Simulation summary

freestanding Hf0.5Zr0.5O2 membrane with (001) faces and 6 cation layers, derived from the monoclinic P21/c polymorph, Hf/Zr alternating plane by plane, after adsorption of 3 H2O per side per 27 Å² cell | HSE06 on r2SCAN+rVV10 geometries (remark: not checked against measurements; some molecules are loosely bound and turn easily; sensitive to the arrangement of H; the k-mesh can miss a band edge) | electron affinity from the bulk band edge for the surface with the higher vacuum level: 2.44 eV | E_vac − E_CBM(bulk) at the face with the lower vacuum level: 1.26 eV